Simulation summary

revPBE predicts that Be3Al2Si6O18 beryl has an a-axis lattice constant of 9.356 Å and a unit-cell parameter c of 9.314 Å. When Be3Al2Si6O18 (P6/mcc) is measured, a = 9.215, c = 9.19 Å (beryl, 298 K).